Calculations on the reaction O-H* + SiMe(NMe2)3 → O-SiMe(NMe2)2* + HNMe2 (SiMe(NMe2)3 = tris(dimethylamino)(methyl)silane) on OH-terminated amorphous Al₂O₃ (7.2 OH nm⁻²) (slab cell with a surface area of 1.11 nm²) with rev-vdW-DF2//r2SCAN+rVV10 (remark: r2SCAN+rVV10 missed its lab check on barriers; a higher saddle may lie on the way; one patch of a glass that a learned potential made; the slab has a lower form) yield a barrier height measured from the adsorbed state of 0.69 eV and an energy of the transition state with respect to the separated reactants of -0.31 eV.